Calculated properties

Task: estimate the r²SCAN result for CoCuZnGa (P4mm).
Answer: Co 3d electron count per atom (filled states) 8.0, mean energy of the filled cobalt 3d states measured from the Fermi level -1.95 eV, Cu 3d electron count per atom (filled states) 9.7, mean energy of the filled copper 3d states measured from the Fermi level -3.74 eV, Zn 3d electron count per atom (filled states) 10 and mean energy of the filled zinc 3d states measured from the Fermi level -7.65 eV

Task: estimate the HSE06 result for Ni3PtGe2 (P4mm).
Answer: theoretical energy gap 0.0 eV

Q: What does r²SCAN+rVV10 give for Sr4As3 (Pbam)?
A: The ΔE(VB1–VB2) is 0.10 eV.

Q: What does HSE06 give for Ti3PO2 (P-3m1)?
A: The theoretical energy gap is 0.0 eV.

Q: What does r²SCAN+rVV10 give for CsPbNpTe3 (P21/m)?
A: The average electron effective mass is 0.36 m0.

Q: What does r²SCAN give for HfIrPd2 (P4/mmm)?
A: The hafnium 5d density of states at the Fermi energy per eV per hafnium atom is 0.25, the iridium 5d density of states at the Fermi energy per eV per iridium atom is 1.15 and the palladium 4d density of states at the Fermi energy per eV per palladium atom is 0.59.

Task: estimate the r²SCAN result for Sr2ZnGe3 (Fmmm).
Answer: DOS(EF) 0.38 per eV per atom

Task: estimate the r²SCAN result for Hf2WO4(PO4)2 (Pbcn).
Answer: average electron effective mass 3.60 m0